First-principles data

1. tetragonal YLa2O2 in I4/mmm: MACE-MPA-0 (machine-learned potential) elastic constant C44 8.82 GPa, Poisson's ratio (Hill) 0.261, polycrystalline longitudinal elastic wave velocity vl 3.535 km/s, transverse acoustic velocity vT in polycrystalline form 2.011 km/s, Debye temperature ΘD from the average sound velocity 217.9 K